reaction Ir(EtCp)(cod)* + O* → Ir(cyclo[C(CHCH3)CHCHCHCH])(cod)* + OH* on Ir(111), cod: 1,5-cyclooctadiene / r²SCAN+rVV10//rev-vdW-DF2 (remark: this method puts whole depositions too far uphill) / ΔE of reaction with adsorbates at infinite separation: -3.06 eV
Si(111) surface with Cl termination, reaction GeH4(g) + Cl* → H* + GeH3Cl(g) (exchange with a surface group; the two bonds swap partners) at a surface Si atom, 1.15 nm² slab cell / HSE06-D3(BJ)//r²SCAN+rVV10 with a CCSD(T) cluster correction (remark: not checked against measurements) / adsorption energy before reaction (negative if bound): -0.18 eV / E_rxn (separated products vs. separated reactants): 0.25 eV / E_rxn with the gaseous product still adsorbed, relative to the separated reactants: -0.05 eV / desorption energy of the gas-phase product: 0.30 eV
clean Ru(0001), reaction [C4H8O3P]H* + RuO4 → [C4H8O3P]ORuO2(OH)* at a full inhibitor layer of butylphosphonic acid (bound by BuPO3H2 → PC4H10O3* + ½ H2; 5.7 per nm²), 10 Pa gas pressure, 1.57 nm² cell / transition-state theory on optB88-vdW//r²SCAN+rVV10 (remark: not checked against measurements; each molecule is taken to wait as the bound ion; the adsorbed precursor is ionized, so this holds only at about one per cell; the reference layer relaxed to a lower form; with estimated vibrations) / Arrhenius activation energy of the reaction from the adsorbed state at 250 °C: 1.37 eV / log10 k_fwd (k_fwd in s⁻¹, adsorbed reactant) at 250 °C: -1.8
interstitial H in amorphous In-Zn oxide (In:Zn = 1:1), charge -1, with H bonded to In at 1.80 Å, and 2.47 Å from the nearest O / r2SCAN (remark: a learned potential made the glass; this method's wavenumbers just missed their lab check) / harmonic ν_max of H: 1536 cm-1 / QTAIM charge of H: -0.42 e
amorphous In-Ga-Zn oxide (In:Ga:Zn = 2:3:1), O vacancy holding two H (charge +1; as H2; the missing O was bonded to 1 In, 2 Ga and 1 Zn; nearest metals Ga at 2.1 Å, Ga at 2.3 Å, In at 2.4 Å, Zn at 2.8 Å and Ga at 3.4 Å) / LAK on r²SCAN geometries (remark: not checked against measurements; a learned potential made the glass; this form is never the stable one in HSE06) / standard deviation of the complete electron paramagnetic resonance line shape from hyperfine coupling to indium, gallium and hydrogen nuclei: 111.1 mT / rms width of the whole ESR spectrum from In, Ga and H hyperfine coupling with the dominant nucleus omitted: 42.1 mT / spin participation ratio (as a fraction of a cell of about 170 atoms): 0.032
alpha-aluminum oxide in R-3c, rhombohedral, Pt interstitial (Pt_i), energetically preferred configuration in each charge state / HSE06 (remark: not checked against measurements) / charge-state transition level (+1/0) referenced to the VBM: 4.01 eV / ∂(ε(+1/0) − E_VBM)/∂P: 22 meV/GPa / pressure coefficient of the (+1/0) transition level relative to the conduction band, as depth below the CBM: 29 meV/GPa
Sn2CuBa in Cmcm, orthorhombic, r²SCAN geometry, c < a < b setting / HSE06 / mean Fermi velocity v_F: 8.03 ×10⁵ m/s
amorphous In-Ga-Zn oxide (In:Ga:Zn = 5:1:6), In atom (bonded to 6 O; 2.59 Å from the defect) at an O vacancy holding two H (charge +2; as one H on metal and a hydroxyl; the missing O was bonded to 2 In and 1 Ga; nearest metals Ga at 1.7 Å, In at 2.1 Å, Zn at 3.2 Å, In at 3.3 Å and Zn at 3.4 Å) / r2SCAN (remark: not checked against measurements; a learned potential made the glass; without the cell's charged background, about 0.2 eV higher per unit of positive charge; with the core hole its sign may differ) / ΔE_B(In 1s, initial state) with respect to the pristine-film In average: -0.02 eV / In 1s binding energy shift without final-state effects, relative to the same atom in the absence of the defect: 0.20 eV
clean Rh(111), O atom (bonded to C, and to Rh of the surface) of intact adsorbed EtCOOH, coverage 1.01 × 10¹⁴ cm⁻² / r²SCAN ΔSCF on r²SCAN+rVV10 geometries (remark: not checked against measurements) / core-level O 1s binding-energy shift (relative to O bonded to C in gaseous EtCOOH, after adding the adsorbate-free surface's work function): -0.74 eV / initial-state part of the O 1s shift (relative to O bonded to C in gaseous EtCOOH, after adding the adsorbate-free surface's work function): 2.22 eV / final-state (screening) part of the O 1s shift (relative to O bonded to C in gaseous EtCOOH, after adding the adsorbate-free surface's work function): -2.96 eV
gas-phase dissociative ionization e⁻ + GaCpMe → GaCp + CH3⁺ + 2 e⁻ / B2GP-PLYP-D3(BJ)//ωB97X-D3(BJ) (remark: not checked against measurements) / minimum energy thermochemically required for the reaction at 0 K: 10.00 eV
amorphous SiO2 film surface with an areal OH density of 4.1/nm², bis(ethylcyclopentadienyl)ruthenium adsorbed on a full inhibitor layer of tris(dimethylamino)(methyl)silane (bound by SiMe(NMe2)3 + H* → SiC5H15N2* + C2H7N; 1.4 per nm²), lateral cell area: 1.45 nm² / transition-state theory on r²SCAN+rVV10 (remark: not checked against measurements; one patch of a glass that a learned potential made; the slab has a lower form; with estimated vibrations) / Arrhenius activation energy for molecular desorption (250 °C): 0.79 eV / log10(A_des / s⁻¹) for molecular desorption at 250 °C: 18.2 / log10 of the molecular desorption rate constant in s⁻¹ at 150 °C: 8.9 / log10 of the molecular desorption rate constant in s⁻¹ at 250 °C: 10.7 / log10 of the molecular desorption rate constant in s⁻¹ at 350 °C: 11.9
amorphous HfO2 with 6.7 OH per nm², reaction [C4H9S]* + MoO2Cl2 → Cl* + [C4H9S]MoO2Cl at a full inhibitor layer of butanethiol (bound by BuSH + OH* → C4H9S* + H2O; 3.3 per nm²), less one molecule per cell,, 1.19 nm² cell, gas at 10 Pa / transition-state theory on rev-vdW-DF2//r²SCAN+rVV10 (remark: not checked against measurements; from a constrained structure, not a true saddle; one patch of a glass that a learned potential made; the constraint may raise the top; with estimated vibrations) / Arrhenius activation energy of the reaction from the adsorbed state at 400 °C: 0.39 eV / log10 k_fwd (k_fwd in s⁻¹, adsorbed reactant) at 400 °C: 10.3 / log10(k_rev/s⁻¹) at 400 °C: 12.4 / lg of the reactive collision probability at the surface at 400 °C: -0.7
copper in Fm-3m, cubic, Ni replacing Cu at the coherent twin interface with (111) twin plane / RPBE on r²SCAN geometries (remark: not checked against measurements) / E_seg at the site nearest the fault plane, negative for binding: 0.019 eV / E_seg at the most stable site near the fault, negative for binding: -0.003 eV
gaseous InF, name: indium monofluoride / B2GP-PLYP-D3(BJ)//ωB97X-D3(BJ) (remark: not checked against measurements) / vertical IP: 10.13 eV / adiabatic ionization potential: 10.06 eV / vertical first electron affinity: 0.12 eV / adiabatic electron affinity: 0.17 eV / vertical detachment energy of the anion: 0.20 eV
SiHF3···Al(CH3)2F product complex formed by gas-phase ligand exchange between SiF4 and AlH(CH3)2, singlet state / ωB97X-D3(BJ) / d(Si–F) for the bond broken by the reaction: 2.32 Å / Mayer bond order for the silicon–fluorine bond that undergoes cleavage in the reaction: 0.21 / d(Al–H) for the bond broken by the reaction: 3.53 Å / Mayer bond order for the aluminum–hydrogen bond that undergoes cleavage in the reaction: 0.00 / d(Si–H) for the bond formed by the reaction: 1.45 Å / MBO of the Si–H bond that forms in the reaction: 0.97
w-Al0.75Sc0.25N:La with La at 2.08% of cation sites, σ = 0, Al35Sc12LaN48 SQS (one configuration), lowest path found for P reversal of 48 f.u., no constraint on the path / r2SCAN (remark: not checked against measurements) / barrier height for polarization switching: 78.4 meV per formula unit
CHCC* dissociation into CHC* and C* on Mo(111) / optB88-vdW//rev-vdW-DF2 (remark: not checked against measurements) / ΔE of reaction with adsorbates at infinite separation: -0.15 eV
dissociative electron attachment to gas-phase AlFBr2 yielding AlFBr⁻ + Br / CCSD(T)//ωB97X-D3(BJ) (remark: not checked against measurements) / minimum energy thermochemically required for the reaction at 0 K: 1.93 eV
C5H7O2* (acac) → CH3CCHC(CH3)O* + O* on mixed Al/Rh-terminated RhAl(110), acac: acetylacetonate / rev-vdW-DF2 (remark: not checked against measurements) / ΔE of reaction with adsorbates at infinite separation: -0.10 eV
single Al adatom at an A-type step on Al(111) with 50% Mn in the edge row, at every other site / PBEsol (remark: the same calculation in r2SCAN+rVV10 missed its lab check on metal adatoms; the adatom is partly embedded, or the surface buckles under it; the added element's arrangement is assumed) / E_ads at the step foot (vs. free atom, negative = bound): -4.051 eV
gaseous [Ga(OMe)3]2 / PBE0-D3(BJ) / dipole moment μ: 0.04 D / highest occupied molecular orbital eigenvalue, ε_HOMO: -7.55 eV / calculated E_LUMO − E_HOMO: 6.94 eV / E_ZPVE: 664.2 kJ/mol / standard absolute molar entropy, 298 K: 680 J/(mol K) / harmonic wavenumber of the strongest infrared band: 1118 cm-1
Ge in Fd-3m, under a constant hydrostatic pressure of 8 GPa / r2SCAN / lattice constant a: 5.512 Å
β-Ga2O3 (C2/m) with Sn on 4.17% of the Ga sites (1.6×10²¹ cm⁻³), periodic array of neutral dopants, site beside 6 O, at the undoped r2SCAN lattice, a competing form, moved to the site beside 4 O, site symmetry m / r2SCAN (remark: not checked against measurements) / energy relative to the preferred form with site symmetry m: 0.75 eV / average distance from Sn to its nearest neighbors: 1.971 Å / smallest interatomic separation between Sn and its nearest neighbors (NN): 1.956 Å / longest bond length around Sn: 1.985 Å / displacement of the Sn atom from its ideal lattice site: 0.07 Å
a-HfO2/a-In3GaZn2O8 stack, Ga atom (bonded to 4 O at 1.84 to 1.88 Å; 6.5 Å into the amorphous In3GaZn2O8 from the interface) in a stack / PBEsol ΔSCF on HSE06 geometries (remark: atoms' shifts narrowly missed their lab check; one small model of the interface) / E_B − ⟨E_B⟩ for Ga 2p (average taken inside the amorphous In3GaZn2O8): 0.02 eV / Ga 2p XPS shift (initial-state part, referenced to the average peak position inside the amorphous In3GaZn2O8 film): 0.03 eV / final-state (relaxation) component of the Ga 2p chemical shift referenced to the mean peak position inside the amorphous In3GaZn2O8: -0.01 eV
bare hexagonal La2O3(0001), reaction La* + SiBr4(g) → [1 Si in La's place, with 1 Br adsorbed]* + LaBr3(g) at a top La atom (originally bonded to 6 O), 1.20 nm² cell / r²SCAN+rVV10 (remark: not checked against measurements) / reaction energy for the conversion step: -1.80 eV
gallium nitride in P63mc, hexagonal, interstitial H at the threading screw (c-type) dislocation, Burgers vector b = [0001], ξ ∥ [0001], most stable core structure found, defect spacing of 10.4 Å along the dislocation line / dielectric-dependent r²SCAN hybrid on r²SCAN geometries (remark: the same calculation in r2SCAN missed its lab check in Si) / binding energy to the dislocation in charge state +1 (positive = attractive): 2.19 eV
single C atom bound to the Ni/Si-terminated NiSi(111) slab already carrying 7.8 extra Si adatoms per nm², simulation cell of 1.16 nm² in the surface plane / r²SCAN+rVV10//rev-vdW-DF2 (remark: the same calculation in rev-vdW-DF2 missed its lab check on clean surfaces; the surface itself rearranges) / formation energy relative to CH4(g) and H2(g): 1.65 eV / change in adsorption energy relative to the clean surface (positive = weaker binding): -0.28 eV
rhodium silicide in Pnma, orthorhombic, B substitutional on Si (B_Si) / r²SCAN + defect scattering theory (remark: not checked against measurements; only the initial slope, as a whole at.% may add far less) / Tr(Δρ_0)/(3c) (c → 0): 38.5 μΩ cm per at.% / residual resistivity increase per at.% of defects along [100], dilute limit: 82.5 μΩ cm per at.% / Δρ_0,b/c in the dilute limit: 7.73 μΩ cm per at.% / c-axis residual resistivity per atomic percent in the dilute limit: 25.3 μΩ cm per at.%
amorphous In-Ga-Zn oxide (In:Ga:Zn = 1:2:1), O atom (neighbours In at 2.05 Å (which has 5 O), In at 2.09 Å (6 O), Zn at 2.10 Å (4 O), In at 2.56 Å (5 O); 2.44 Å from the defect) at interstitial H (charge -1; as H on metal; nearest metals Zn at 1.7 Å, In at 2.0 Å, In at 2.6 Å, Zn at 3.0 Å and Ga at 3.1 Å) / HSE06 on r²SCAN geometries (remark: such values missed their lab check; a learned potential made the glass; usually not the lowest form at this charge) / ¹⁷O NMR quadrupolar coupling parameter C_Q: -2.93 MHz / η_Q: 0.50
the second transition state in the aqueous cleavage of the Si-H bond of Si(OSiH3)(SiH3)2-H (a cluster model of silicon's native oxide) by HF2⁻, 3 further explicit waters, etchant at 1 mol/L, associative path; at this point: Si-F forms, Si-H breaks and H transfer / ωB97M-V/SMD//B3LYP-D4 / Wiberg bond order (WBO) of the silicon–hydrogen bond to the leaving group: 0.29 / q_IAO(central Si): 0.96 e / q_IAO(leaving H): -0.29 e
Cl_O in amorphous In-Ga-Zn-O (In:Ga:Zn = 2:1:2), O site with Ga, Zn and In neighbors at 1.80, 1.96 and 2.10 Å in the pristine host, Fermi level at the CBM, relative to ½Cl2 and ½O2 / HSE06 (relaxed in HSE06) (remark: a learned potential made the glass; not checked against measurements; one site in one model) / E_f (q = +1): 2.05 eV / E_f (q = -1): 5.86 eV
wurtzite CdSe in P63mc, In on Cd's site, in the growth that favours it most, with chemical potentials relative to the elements of 0 eV for In and -0.14 eV for Cd / r²SCAN+rVV10 with HSE06 band edges + a hydrogenic model with r²SCAN's band mass (remark: not checked against measurements) / E_form at the VBM (q = 0): 0.32 eV